Crystal & Space group & Case & Theory & Result \\
\hline
chalcopyrite AuInTe₂ & - & face: (0 0 1) & r2SCAN+rVV10 & surface energy weighted by Wulff facet area fractions 0.33 J/m²; flatness of the equilibrium crystal shape 1; Wulff shape elongation 1.3; Wadell sphericity of the Wulff polyhedron 0.91; energy of formation for a particle 5 nanometres in size -0.160 eV per atom; {001} Wulff area fraction 0.0 % \\
Sr₂Ta₂O₇ & Cmc2₁, #36 & - & r2SCAN+rVV10 & surface energy weighted by Wulff facet area fractions 1.08 J/m²; fraction of the Wulff shape covered by the predominant {hkl} family 42 %; flatness of the equilibrium crystal shape 1.85 \\
CaNi₃O₇ & R3̄, #148 & face: (0 0 1) & r2SCAN+U+rVV10 & surface energy weighted by Wulff facet area fractions 1.19 J/m²; fraction of the Wulff shape covered by the predominant {hkl} family 43 %; flatness of the equilibrium crystal shape 2.41; Wulff shape elongation 1; Wadell sphericity of the Wulff polyhedron 0.82; energy of formation for a particle 5 nanometres in size -1.071 eV per atom \\
Zr₆TlB₁₀Bi & P3m1, #156 & - & r2SCAN+rVV10 & surface energy weighted by Wulff facet area fractions 0.75 J/m²; fraction of the Wulff shape covered by the predominant {hkl} family 81 %; Wulff shape elongation 1 \\